{"compound": "gaseous LaH(tBu)2⁺", "system": "doublet, cation of: bis(tert-butyl)hydridolanthanum", "method": "ωB97X-D3(BJ)", "lowest Hirshfeld spin population on one tert-butyl ligand": 0.02, "highest Hirshfeld spin population on one tert-butyl ligand": 0.86}